Calculated properties

tetragonal rubidium silver copper sulfide (RbAg2CuS2) in #139
functional: PBEsol+D3(BJ)
lowest zone-center optical phonon frequency (negative if imaginary): -59.70 cm-1

CsNaS in P63/mmc
functional: PBEsol
lowest zone-center optical phonon frequency (negative if imaginary): 43.16 cm-1
⟨ε_∞⟩: 3.888
mean phonon thermal conductivity κ_ph at a temperature of 300 K: 1.037 W m⁻¹ K⁻¹
in-plane (⊥ c) lattice thermal conductivity at 300 K: 1.208 W m⁻¹ K⁻¹
phonon thermal conductivity along the c-axis at 300 K: 0.695 W m⁻¹ K⁻¹
average lattice thermal conductivity of the isotopically pure crystal at 300 K: 1.038 W m⁻¹ K⁻¹

cubic barium ruthenium thallium oxide (Ba2RuTlO6) in #225, on the lattice of Ba2RuAlO6
functional: MACE-MPA-0 (machine-learned potential)
lowest zone-center optical phonon frequency (negative if imaginary): -141.7 cm-1

tetragonal intermetallic RhPt2Mg3 in #123
functional: PBEsol
lowest zone-center optical phonon frequency (negative if imaginary): 86.89 cm-1